## zinc-blende ZnS, Re-for-Zn substitution (Re_Zn)
DFT-r2SCAN results
remark: this charge state isn't settled
Bader charge on Re for defect charge state q = -1: 0.66 e